LaPdRuSn2 in I-4m2, +0.8% uniaxial strain along [001] by PBE → atomic volume 22.8 Å^3/atom
Ag₅Au₃ in Pm by PBEsol → atomic volume 16.8 Å^3/atom
ordered Sn₀.₀₆₂₅Si₀.₄₃₇₅Ge₀.₅ in P-4m2, at 4 GPa by PET-OMat-S (machine-learned potential) → atomic volume 21.7 Å^3/atom
NbSi₄TiW₂ in Pmm2, -1% uniaxial strain along [010] by PET-OMat-S (machine-learned potential) → atomic volume 15.2 Å^3/atom